First-principles data

Within r2SCAN+rVV10, a neutral Sb atom on As's site in clean AlAs(110) (1.36 nm² cell) is found to have a mean length of the Sb atom's bonds to the host (in the top atomic layer) of 2.64 Å, a mean length of the Sb atom's bonds to the host (in the second atomic layer) of 2.61 Å, a mean length of the Sb atom's bonds to the host (in the third atomic layer) of 2.62 Å, a mean length of the Sb atom's bonds to the host (in the fourth atomic layer) of 2.60 Å and a mean length of the Sb atom's bonds to the host (in the sixth atomic layer) of 2.60 Å.